DFT results

Sc2ZnO4 spinel, point defect Al_Zn / HSE06 hybrid DFT / trap level Et − Ev (+/0) 4.85 eV / trap depth Ec − Et (+/0) 0.03 eV